Q: What does r²SCAN ΔSCF give for an In atom (with a share of the trapped electrons; neighbours O at 2.16, 2.18, 2.19, 2.25 and 2.53 Å; nearest metal In at 2.85 Å; 3.92 Å from the defect) at interstitial H (charge -1; as a hydroxyl; nearest metals In at 2.6 Å, In at 2.7 Å, In at 2.8 Å, In at 3.5 Å and In at 3.6 Å) in am-In₂O₃ (remark: not checked against measurements; a learned potential made the glass; the structure isn't a minimum in HSE06; it may ionize in a larger cell; metals trap two of the electrons, and in HSE06 such forms are almost never as stable as charge +1; includes a lasting rearrangement of the glass; without the cell's charged background, about 0.2 eV higher per unit of positive charge)?
A: The In 3d chemical shift in binding energy, referenced to the average of all In sites in the defect-free film is -0.07 eV.

Q: What does HSE06 ΔSCF on r²SCAN geometries give for an In atom (with a share of the trapped electrons; neighbours O at 2.11, 2.17 and 2.18 Å; nearest metal In at 2.99 Å; 1.66 Å from the defect) at an O vacancy (charge 0; the missing O was bonded to 4 In; nearest metals In at 1.7 Å, In at 2.4 Å, In at 2.5 Å, In at 2.8 Å and Zn at 3.7 Å) in amorphous indium-zinc oxide (2:1 In:Zn) (remark: not checked against measurements; a learned potential made the glass; includes a lasting rearrangement of the glass)?
A: The In 3d chemical shift in binding energy, referenced to the average of all In sites in the defect-free film is -0.27 eV.